Computed values

Compound & Case & Theory & Remark & Initial-state O 1s binding energy relative to the average for oxygen in the defect-free film [eV] & Initial-state chemical shift of the O 1s XPS binding energy from the same atom's defect-free value [eV] \\
\hline
InGaZnO4 in the amorphous phase & O atom (bonded to 1 Ga and 2 Zn; to 1 In, 1 Ga and 2 Zn without the defect; 2.76 Å from the defect) at interstitial H (charge -1; as a hydroxyl; nearest metals Zn at 2.3 Å, Ga at 2.5 Å, Zn at 2.8 Å, Ga at 2.9 Å and Ga at 3.2 Å) & DFT (r2SCAN) & not checked against measurements; a learned potential made the glass; it may ionize in a larger cell; metals trap two of the electrons, and in HSE06 such forms are almost never as stable as charge +1; includes a lasting rearrangement of the glass; without the cell's charged background, about 0.2 eV higher per unit of positive charge; with the core hole its sign may differ & -0.22 & -0.56 \\